First-principles data

| crystal | space group | case | theory | remark | result |
|---|---|---|---|---|---|
| double perovskite TiNd₂MgO₆ | - | - | r²SCAN | doubtful: it includes the strain energy of another functional's geometry | E_form -3.58 eV atom⁻¹ |
| IrLaGe₂Si | I4mm | neutral Si-on-Ge antisite defect (Si_Ge), 25-atom cell, from the pure elements | HSE06 | doubtful: it includes the strain energy of another functional's geometry | defect formation enthalpy ΔH_f -0.19 eV |
| PbGe2F6 | C2/m | (010) surface, 10.4 Å film | PBEsol | - | electron affinity 2.42 eV |
| Rh2ZnGe | P4/mmm | (110) surface, 8.5 Å film | PBEsol | - | theoretical band gap E_g 0.00 eV |
| Cd₄MgS₂Se₃ | Cm | - | B3PW91 | - | theoretical largest spacing between adjacent energy levels near the Fermi level 2.155 eV; theoretical energy of the lowest unoccupied state relative to the highest occupied state 2.155 eV |
| LiNbO3-type zinc tin trioxide | R3c | Re on the Zn site (Re_Zn), 1 in 8 | LDA | doubtful: differences from other cells or methods may come from unequal k-meshes, smearings or other settings | maximum atom-resolved spin moment 2.179 μ_B |
| RhIrY₂ | P4/mmm | neutral Y-on-Ir antisite defect (Y_Ir), 32-atom cell | PBEsol | - | density of states within about 0.4 eV of the Fermi energy 0.515 states/eV per atom |
| Zn₃AuIr₂ | P4/mmm | Mg on the Zn site (Mg_Zn) (next to 4 Au, 4 Ir and 6 Zn), 1 in 12 | HSE06 | - | density of states within about 0.4 eV of the Fermi energy 0.209 states/eV per atom |
| BaCaCdPAs | Cmc21 | (110) surface, 12.7 Å film | HSE12s | - | electron affinity 1.85 eV |
| Pb₂CaBr₆ | - | Te on the Br site (Te_Br) (next to 3 Pb) in a sheet, 1 in 18 | r²SCAN | - | net magnetic moment of the simulation cell (spin only) 1 μ_B; maximum atom-resolved spin moment 0.541 μ_B |
| ordered Cs₀.₂₅Rb₀.₇₅Hg | P1 | - | HSE06 | - | average volume per atom 47.6 Å^3/atom |
| D03 triiron silicide | - | In on the Si site (In_Si), 1 in 8 | r²SCAN | doubtful | net magnetic moment of the simulation cell (spin only) 54.09 μ_B |
| Hf4Ru3Ir | I4/mmm | (100) surface, 9.1 Å film | HSE06 | - | theoretical band gap E_g 0.00 eV |
| tantalum triselenide (TaSe₃) | P2₁/m | Pd on the Ta site (Pd_Ta) (site 2 of 2), 1 in 8 | HSE06 | - | density of states within about 0.4 eV of the Fermi energy 0.174 states/eV per atom |
| GaBa | P6₃/mmc | neutral Ga vacancy (V_Ga), 24-atom cell | SCAN | doubtful | density of states within about 0.4 eV of the Fermi energy 0.774 states/eV per atom |
| YScCTe | P63mc | neutral Te vacancy, 32-atom cell, from the pure elements | PET-OMat-S (machine-learned potential) | - | defect formation enthalpy ΔH_f 2.36 eV |
| perovskite lanthanum vanadium trioxide | Pnma | As on the O site (As_O) (5-fold site), 1 in 24 | PBEsol | not the ground state | density of states within about 0.4 eV of the Fermi energy 0.472 states/eV per atom; near-E_F spin polarization 80.14 %; net magnetic moment of the simulation cell (spin only) 14.98 μ_B; maximum atom-resolved spin moment 1.453 μ_B |
| 1T-hafnium(IV) telluride | - | - | MS-PBEl | - | density of states within about 0.4 eV of the Fermi energy 0.258 states/eV per atom |
| MnPt4PdAs | P4/mmm | neutral Pt-on-Pd antisite, 28-atom cell | r²SCAN | - | average outward displacement of the defect's nearest neighbors 0.001 Å; maximum atomic displacement in the host lattice 0.012 Å |
| ordered Cd₀.₂Hg₀.₈S | I4̄ | - | BEEF-vdW | - | E_form -0.18 eV atom⁻¹ |
| NiMo₉Si₆ | C2 | - | optPBE-vdW | - | density of states within about 0.4 eV of the Fermi energy 0.628 states/eV per atom |
| L12 Pd₃Fe | - | Ca on the Pd site (Ca_Pd), 1 in 24 | r²SCAN | - | density of states within about 0.4 eV of the Fermi energy 0.725 states/eV per atom; near-E_F spin polarization -50.54 %; maximum atom-resolved spin moment 3.603 μ_B |
| Ni₅PtGeSi₅ | Pm | neutral B at an interstitial site (Bᵢ), 24-atom cell | HSE06 | - | density of states within about 0.4 eV of the Fermi energy 0.242 states/eV per atom |
| NbNiGe | I4/mmm | Sb substituting for Ge, 1 in 10 | r²SCAN | - | a 3.659 Å; lattice parameter c 13.00 Å; doped-site bond distance d_avg, averaged over the 9 nearest neighbours 2.645 Å; change in cell volume per atom 1.790 % |
| ordered Sn₀.₂Si₀.₈ | C2/c | Bi on the Si site (Bi_Si) (site 2 of 4), 1 in 24 | r2SCAN+rVV10 | doubtful | substitution energy E_sub 1.15 eV |
| HgCd₄S₃Se₂ | R3m | (010)-oriented surface, 4.2 Å film | r²SCAN | - | VBM depth below vacuum 6.01 eV |
| Ru2Ni2Cu3 | R3m | (11-20) surface, 5.1 Å film | HSE06 | doubtful: the cells may be in different spin or electronic states, so their differences needn't come from the stated change | density of states within about 0.2 eV of the Fermi energy 0.491 states/eV per atom |
| Al₂In₂PSb₃ | Cm | (010)-oriented surface, 8.7 Å film | PBEsol | - | electron affinity 4.06 eV |
| MoW₂NbS₈ | Imm2 | neutral S vacancy (V_S) (site 3 of 4), 24-atom cell | r2SCAN+D3(BJ) | - | density of states within about 0.4 eV of the Fermi energy 0.326 states/eV per atom |
| CuSc₃Mg₃Ge₂ | P6̄2m | - | vdW-DF-cx | - | density of states within about 0.2 eV of the Fermi energy 0.399 states/eV per atom |
| GaCdAgTe₃ | Cm | - | PBEsol | - | E_form -0.26 eV atom⁻¹ |
| AlFeRu₂ | R3̄m | Hf on the Fe site (Hf_Fe), 1 in 8 | r²SCAN | doubtful: it includes the strain energy of another functional's geometry | substitution energy E_sub -1.79 eV |